First-principles data

reaction MoO2Br2(g) + 2 NH3(g) → Mo(s) + N2(g) + 2 HBr(g) + 2 H2O(g)
functional: ωB97M-V with measured sublimation enthalpies
remark: this method missed its lab check
Δ$_{r}$H(298 K): 0.04 eV

reaction Rh(C2H4)2(acac)(g) + 7 HCOOH(g) → Rh(s) + 16 CO(g) + 29/2 H2(g), acac: acetylacetonate
functional: ωB97M(2) with measured sublimation enthalpies
remark: the same calculation in ωB97M-V missed its lab check
Δ$_{r}$H(298 K): 12.17 eV

reaction Ru(C2H5)Cp(CO)2(g) + 16 O3(g) → Ru(s) + 9 CO2(g) + 5 H2(g) + 16 O2(g)
functional: CCSD(T) with measured sublimation enthalpies
Δ$_{r}$H(298 K): -58.20 eV